First-principles data

crystal; space group; functional; mean distance between the antimony site and the 4 closest atoms [Å]
Bi4SbO4I; C2/m, #12; r²SCAN; 3.178
Sb2Ga2P3As; Pm, #6; PBEsol; 2.853
In3Sb3P4As2; Cm, #8; PBE; 2.669
In6Al2N7Sb; Cm, #8; PBE; 2.721
InGa3AlSbAs4; Cm, #8; r²SCAN; 2.634
Sb3Ga3P2As4; Cm, #8; PBEsol; 2.789
In2GaAl3Sb6; Cm, #8; PBE; 2.755
In3GaSb4; Cm; PBEsol; 2.781
Ga5SbP4As2; Cm, #8; PBEsol; 2.710
In2Ga2SbAs3; Pm, #6; PBEsol; 2.700
Sb5AlP6; Pm; PBE; 2.748
Ga5AlN5Sb; Cm, #8; PBE; 2.812
AlGaSbAs; Cm, #8; r²SCAN; 2.620
ZrPtSb2Cl2; P2/m, #10; PBE; 2.845
In2Al2SbAs3; Pm, #6; LDA; 2.661
SbGa3PAs3; Pm, #6; PBEsol; 2.699
Bi4SbO4Br; C2/m, #12; PBE; 3.279
Sb2GaN3; Cm, #8; PBEsol; 2.333
InGa5Sb6; Cm, #8; PBEsol; 2.678
In2AlSbAs2; Cm, #8; PBE; 2.792
In2AlSb3; Cc, #9; PBEsol; 2.771
AlIn5SbAs5; Pm, #6; r²SCAN; 2.731
Sn2Sb2O7; P21/c; PBEsol; 1.933
AgSbO3; C2/c; PBE; 1.928